compound, space group, case, functional, remark, lattice thermal conductivity (LTC) at T = 200 K [W/m-K], lattice thermal conductivity (LTC) at T = 400 K [W/m-K], lattice thermal conductivity (LTC) at T = 600 K [W/m-K]
3C-SiC, F-43m, "Mg on C's site, charge +1, 1 unpaired electron, Mg relaxed off the site, like an interstitial beside a vacancy, no free-carrier scattering, 1e20 defects/cm³", HSE06 (partly with r²SCAN force constants) + T-matrix and Boltzmann transport, "the same calculation in r2SCAN missed its lab check on dopants that give free carriers; the defect's scattering is probably a little low; leaves out scattering by the defect's spin or reorientation; may not be converged in the phonon mesh; rough, as its electronic state depends on the k-points", 206, 130, 99.0